crystal; system; theory; remark; nuclear quadrupole coupling constant C_Q of ¹⁷O [MHz]; asymmetry parameter of the nuclear quadrupole interaction
a-InGaZnO₄ (cooling rate 270 K/ps); "O atom (bonded to 2 In and 1 Zn; 3.89 Å from the defect) at interstitial H (charge +1; as a hydroxyl; nearest metals Zn at 2.2 Å, Ga at 2.4 Å, Zn at 2.6 Å, Zn at 2.7 Å and In at 2.7 Å)"; r2SCAN; "such values missed their lab check; a learned potential made the glass"; 4.79; 0.31